First-principles data

According to DFT (r2SCAN), strontium on the potassium site (Sr_K) in potassium gold hydride (KAuH3) in No. 139 (1 out of 8) (remark: doubtful) has a net magnetic moment of the simulation cell (spin only) of 0.407 μB and a highest spin magnetic moment among all atomic sites of 0.019 μB.